With PBEsol, we obtain for rhombohedral CuPt3Si6 (R-3m) a formation energy of -0.43 eV per atom.

Calculations on rhombohedral Ge3H3InO6 (R3m) with PBEsol (remark: doubtful) yield a hole eff. mass (directional harmonic avg.) of 1.701 m_e.

With PBEsol, we obtain for Pb2ZrSnO6 (Pmm2) (-1% biaxial strain in the (001) plane) a volume per atom of 13.9 Å³ per atom.

Calculations on rhombohedral NdRbS2 (R-3m) ([0001]–[11-20] shear strain: +4.5%) with PBEsol (remark: doubtful: the cells may be in different spin or electronic states, so their differences needn't come from the stated change) yield a maximum atom-resolved spin moment of 2.910 μ_B and an E_strain of -15.12 meV/atom.